TM run on CrHgO2 (R-3m) (remark: doubtful: it includes the strain energy of another functional's geometry) finished: energy of formation = -1.46 eV per atom
r²SCAN run on TlBiSTe (R3m) finished: volume = 31.5 Å³ per atom